First-principles data

| compound | case | theory | remark | electronic energy change of the reaction, ΔE [eV] | Gibbs reaction energy at 200 °C, all gases at 1 bar each [eV] | Gibbs reaction energy at 300 °C, all gases at 1 bar each [eV] | Gibbs reaction energy at 400 °C, all gases at 1 bar each [eV] |
|---|---|---|---|---|---|---|---|
| reaction MoO2Cl2(g) + CH3OH(g) → Mo(s) + CO2(g) + 2 HCl(g) + H2O(g) | - | r2SCAN+rVV10//rev-vdW-DF2 | this method missed its lab check, putting depositions too far uphill | 1.36 | 0.04 | -0.20 | -0.44 |
| reaction Ir(acac)3(g) + 5 AlH(CH3)2(g) → IrAl(s) + 4 AlH2(CH3)(g) + 3 CH2CCHCCH(g) + 6 CO(g) + 12 H2(g) | acac: acetylacetonate | RPBE//rev-vdW-DF2 | this method missed its lab check, putting depositions too far uphill | 20.31 | 4.40 | 1.76 | -0.88 |
| reaction Co(CO)3(NO)(g) + 9/2 SiH2I2(g) → CoSi2(s) + 5/2 SiI2(g) + 3 CO(g) + NH3(g) + H2O(g) + 4 HI(g) | - | RPBE//rev-vdW-DF2 | this method missed its lab check, putting depositions too far uphill | 3.62 | -0.26 | -1.05 | -1.85 |
| reaction Ti(C6H6)2(g) + AlH3(N(CH3)3)(g) → TiAl(s) + 11/6 C6H6(g) + N(CH3)3(g) + CH4(g) | - | r2SCAN+rVV10//rev-vdW-DF2 | this method missed its lab check, putting depositions too far uphill | -1.87 | -2.85 | -3.09 | -3.32 |
| overall reaction RuCl4(g) + 2 SiH4(g) → Ru(s) + 2 SiCl2(g) + 4 H2(g) | - | r2SCAN+rVV10//rev-vdW-DF2 | this method missed its lab check, putting depositions too far uphill | -1.69 | -3.65 | -4.02 | -4.40 |
| reaction 7/2 [Al(N(CH3)2)3]2(g) + TiF4(g) → Al3Ti(s) + 4 Al(N(CH3)2)2F(g) + 13 CH3NCH2(g) + 13/2 H2(g) | - | r2SCAN+rVV10//rev-vdW-DF2 | this method missed its lab check, putting depositions too far uphill | 26.67 | 9.43 | 6.36 | 3.28 |
| reaction WCl5(g) + 9 SiH3Cl(g) → WSi2(s) + 7 SiCl2(g) + 27/2 H2(g) | - | optB88-vdW//rev-vdW-DF2 | this method missed its lab check, putting depositions too far uphill | 5.46 | -1.39 | -2.65 | -3.93 |
| reaction TiCpCl3(g) + 7/4 Si2H6(g) → TiSi2(s) + 3/2 SiCl2(g) + 5/2 C2H4(g) + 11/4 H2(g) | - | RPBE//rev-vdW-DF2 | this method missed its lab check, putting depositions too far uphill | 2.07 | -0.35 | -0.87 | -1.37 |
| the reaction Ir(acac)(CO)2(g) + 3 HCOOH(g) → Ir(s) + 10 CO(g) + 13/2 H2(g) | acac: acetylacetonate | RPBE//rev-vdW-DF2 | this method missed its lab check, putting depositions too far uphill | 10.40 | 0.20 | -1.54 | -3.28 |
| reaction 3 Ni2Si(s) + Si3H8(g) → 6 NiSi(s) + 4 H2(g) | - | rev-vdW-DF2 | not checked against measurements | -1.95 | -3.32 | -3.57 | -3.83 |
| reaction RhF6(g) + 3 [AlH(CH3)2]2(g) → Rh(s) + 1/2 Al(CH3)3(g) + 5 Al(CH3)2F(g) + 1/2 Al(CH3)F2(g) + 3 H2(g) | - | r2SCAN+rVV10//rev-vdW-DF2 | this method missed its lab check, putting depositions too far uphill | -13.70 | -17.69 | -18.47 | -19.25 |
| NbF5(g) + 13/4 SiH4(g) → NbSi2(s) + 5/4 SiF4(g) + 13/2 H2(g) | - | rev-vdW-DF2 | this method missed its lab check, putting depositions too far uphill | -3.77 | -5.41 | -5.72 | -6.04 |
| reaction 8/3 Ti(CH3)Cl3(g) + 10/3 Al(CH3)3(g) → TiAl2(s) + 5/3 TiCl4(g) + 4/3 Al(CH3)2Cl(g) + 10 CH3(g) | - | optB88-vdW//rev-vdW-DF2 | this method missed its lab check, putting depositions too far uphill | 16.64 | 11.57 | 10.67 | 9.80 |
| the reaction 1/2 [RhCl(PF3)2]2(g) + 4/3 Al(CH3)3(g) → RhAl(s) + 1/3 AlCl3(g) + 2 PF3(g) + 4 CH3(g) | - | RPBE//rev-vdW-DF2 | this method missed its lab check, putting depositions too far uphill | 4.50 | 0.98 | 0.35 | -0.27 |
| overall reaction TiI4(g) + (4/3) SiH3N(CH3)2(g) = TiSi(s) + (1/3) SiI4(g) + (4/3) HN(CH3)2(g) + (8/3) HI(g) | - | r2SCAN+rVV10//rev-vdW-DF2 | this method missed its lab check, putting depositions too far uphill | 2.36 | 1.23 | 1.00 | 0.78 |
| the reaction 5/2 [Al(N(CH3)2)3]2(g) + TaCl5(g) → Ta(s) + 5 Al(N(CH3)2)2Cl(g) + 5 CH3NCH2(g) + 5/2 H2(g) | - | rev-vdW-DF2 | this method missed its lab check, putting depositions too far uphill | 10.29 | 1.82 | 0.27 | -1.27 |